Computed values

| crystal | space group | case | method | remark | net magnetic moment [μB/atom] | experimental value |
|---|---|---|---|---|---|---|
| NiFeP<sub>4</sub> | P4/mmm | - | GGA-PBE | - | 0.00 | - |
| CsK2V8O17 | Cm | - | PBE+U | - | 0.32 | - |
| Co<sub>3</sub>Nb | Pm-3m | with the lattice vectors of NbIr<sub>3</sub> | GGA-PBEsol | - | 0.45 | unstrained Co3Nb (C15, Fd-3m): saturation moment per atom = 0.128 μB |
| CuBa<sub>2</sub>Se<sub>3</sub> | P-6 | - | GGA-PBE | - | 0.13 | - |
| normal spinel manganese gallium oxide | - | - | RPBE | not the ground state | 0.71 | - |
| Mn3Co6Ga2Ge | P-3m1 | - | DFT-LDA | - | 1.09 | - |
| Mn<sub>2</sub>MgSe<sub>3</sub> | Cmcm | under biaxial strain of -1.5% in the (001) plane | GGA-PBEsol | - | 0.00 | - |
| TaPb<sub>2</sub>FeO<sub>6</sub> | Fm-3m | with the lattice vectors of ScPb<sub>2</sub>TaO<sub>6</sub> | GGA-PBEsol | - | 0.50 | - |
| NiPS3 | C2/m | +1% biaxial strain in the (001) plane | HSE06 hybrid DFT | - | 0.00 | - |
| NiPtFeMn | P4mm | - | r2SCAN meta-GGA | - | 2.03 | - |
| cubic NiGdSb | - | - | r2SCAN meta-GGA | - | 2.33 | - |
| Mn<sub>2</sub>Ca<sub>2</sub>N | P4/mmm | under biaxial strain of +1% in the (001) plane | GGA-PBEsol | - | 0.00 | - |